{"formula": "wurtzite gallium(III) nitride", "case": "S_N-V_Ga complex, charge 0, spin 1, about C1 symmetry, nucleus: Ga with 4 N at 1.93 to 1.96 Å, 1.93 Å from the atom with the most spin, the higher in isotropic coupling's size of 2 such", "xc": "DD-PBE0 on HSE06 geometries", "quadrupole coupling eQVzz/h of ⁶⁹Ga [MHz]": 10.2, "net spin on the atom (in its Voronoi cell) [electrons]": -0.006}